First-principles data

According to TASK, a Si dangling bond (backed by two Si and one Ge) with B in place of the Si near the interface of HfO2/SiO2 on Si0.75Ge0.25(001) strained to Si (0.5 Å into the Si0.75Ge0.25 from interface 1, the upper (001) face of Si0.75Ge0.25 against SiO2) (remark: one site in one model; the same calculation in HSE06 missed its lab check) has a thermodynamic charge-state transition energy (0/-1) from the valence band top of Si₀.₇₅Ge₀.₂₅ of 0.57 eV.
According to r2SCAN+rVV10 + harmonic transition-state theory on rescaled r2SCAN geometries and vibrations, Cᵢ diffusion in vanadium disilicide (space group P6₂22) (in the slowest direction, along [001]) (remark: not checked against measurements; reaching this path from the most stable site may cost more) has a log₁₀[D(100 °C)/(m² s⁻¹)] of -25.4, a log₁₀[D(400 °C)/(m² s⁻¹)] of -16.7, a log₁₀[D(800 °C)/(m² s⁻¹)] of -12.6, an effective activation energy of diffusivity, −k_B d(ln D)/d(1/T), at 400 °C of 1.46 eV and a log₁₀ of the diffusivity prefactor in m²/s at 400 °C of -5.7.
According to HSE06 on r2SCAN+rVV10 geometries, polar orthorhombic (Pca21) HfO₂ with La on 6.25% of the cation sites and compensating vacancies on 1.56% of the O sites ((111) film at +1% biaxial strain, one quasi-random Hf30La2O63 cell, uniform polarization reversal with oxygen crossing the cation planes, through Pbcm) has a calculated energy band gap (at the transition state) of 5.06 eV.
At the DFT (LDA) level, Ce-doped polar orthorhombic Hf₀.₅Zr₀.₅O₂ (Pca2₁) with Ce on 12.5% of cation sites ((111) film at 0% biaxial strain, one quasi-random Hf14Zr14Ce4O64 cell, uniform polarization reversal through the tetragonal structure) (remark: not checked against measurements) shows a polarization reversal barrier of 32.8 meV per formula unit, an energy of the switched state referenced to the as-built state, dopants staying on the same sites of 3.7 meV per formula unit and a P_sp (half the switching charge along c) of 50.0 μC cm⁻².
At the DFT-r2SCAN level, Lu₂Ni₂Al (space group Immm) (remark: not checked against measurements) shows an A_FS (sum of spin-up and spin-down) of 22.6 Å⁻², a mean Fermi velocity v_F of 5.23 ×10⁵ m/s and an electronic density of states at the Fermi energy, N(E_F) of 0.516 states/(eV atom).
According to PBE0-D3(BJ)/SMD//B3LYP-D4 with 12 explicit outer waters, the complexation equilibrium [Ge(H₂O)₄]²⁺ + C₄H₄O₆²⁻ ⇌ [Ge(C₄H₄O₆)(H₂O)] + 3 H₂O in water (ligand, in any protonation state: L-tartrate) (remark: the same calculation in ωB97M-V/SMD missed its lab check; the method's mean absolute error on like measurements is 3.3 log units) has a base-10 logarithm of the binding constant K at 25 °C of 14.3.
At the rev-vdW-DF2//r2SCAN+rVV10 level, the ligand transfer O* + SF4 → O-SF3* + F*, which hands F to a top Ti atom (originally bonded to 5 O) on bare rutile TiO2(110) (1.15 nm² cell) (remark: not checked against measurements; sensitive to the slab's thickness) shows an adsorption energy of the reactant in the initial state, negative when bound of -0.69 eV and a reaction energy from the separated reactants to the product of -1.32 eV.
According to B3LYP-D4/C-PCM with no outer waters, aqueous [TiF(OH)3(H2O)2]⁻ (distorted octahedral, doublet) has an internuclear distance of the Ti–F bond of 1.931 Å, a shortest bond distance r(Ti–OH) of 1.965 Å, a longest Ti–OH bond of 1.983 Å and a Ti–O(H2O) bond length of 2.375 Å.